Within PBEsol, a cubic Zr2Ir6B(111) slab in Fm-3m, No. 225 (t_film = 13.9 Å) is found to have a calculated band gap of 0.00 eV.

a monoclinic Pt4CuSn(100) slab in C2/m, No. 12 (t_film = 4.4 Å) was studied in HSE03+SOC, where its calculated band gap equals 0.00 eV.

Within PBEsol, orthorhombic Rb3TaSe2Po2 in Fmm2, No. 42 is found to have a calculated band gap of 1.42 eV.

The (110) surface of Ba5Ga2Bi5 in C2/m (4.5 Å film) was studied in HISS, where its calculated band gap equals 0.00 eV.

The (10-10) surface of ScV2B6 in P6/mmm (18.1 Å film) was studied in r2SCAN, where its calculated band gap equals 0.00 eV.

Within HSE06, a tetragonal triiron aluminide(100) slab in I4/mmm, No. 139 (t_film = 10.0 Å) is found to have a calculated band gap of 0.00 eV. Experimentally, bulk Fe3Al (Fm-3m) has a band gap of 0 eV (metallic, no gap).

A two-dimensional crystal of monoclinic ZrV2Te6 in C2/m, No. 12 (2-layer) was studied in LDA, where its calculated band gap equals 0.00 eV.

Within HSE06+D3, a two-dimensional crystal of monoclinic Hf3S2Se3Te in Cm, No. 8 (2-layer) is found to have a calculated band gap of 0.73 eV.